At the DFT-PBEsol level, the band of the bend of CH bonded to two C and Hf (the 5th highest in wavenumber of 5 such; 3 modes per cell) at the reacting site after the step O-Hf(C5H5)(NMe2)(OH)* + H2O → O-Hf(C5H5)(OH)2* + HNMe2 (earlier: HfCp(NMe2)3 binds at O-H and loses NMe2 as HNMe2, then H2O replaces the grafted group's NMe2 with OH, releasing HNMe2) on hydroxylated (101) face of α-cristobalite SiO2 with 4.9 OH nm⁻² present as single silanols (cell covering 1.6 square nanometres) (remark: not checked against measurements; the product may have lower forms; rough, from few k-points) shows an in-plane IR intensity per cell (x + y) of 81 km/mol.